SevenNet-0 (machine-learned potential) run on Al4AgCoSc2 (space group Amm2) finished: B0 = 98 GPa
DFT-PBEsol run on Ni5Ir (space group C2/m), [001] axis strained uniaxially by -0.8% finished: net magnetization = 0.49 Bohr magnetons per atom
hybrid DFT (HSE06) run on Cu2MoSe4 (space group I-42m) finished: strong optical absorption onset E_onset at 10 μm⁻¹ = 2.139 eV, reflectance R at λ = 589 nm = 36.87 %, n at 589 nm = 4.057, extinction coefficient κ (λ = 589 nm) = 0.363, n at 193 nm = 1.648, extinction coefficient κ (λ = 193 nm) = 1.544
PET-MAD-S 1.6 (machine-learned potential) run on Ag2Mg2Sr3Sb4 (space group P-3m1), at the lattice parameters of Sr3Mg2Ag2As4 finished: Voigt–Reuss–Hill shear modulus = 40.24 GPa, aggregate Young's modulus Y (VRH) = 103.9 GPa, single-crystal elastic constant C11 = 159.6 GPa, single-crystal elastic constant C12 = 80.06 GPa, single-crystal elastic constant C13 = 53.06 GPa, single-crystal elastic constant C33 = 94.03 GPa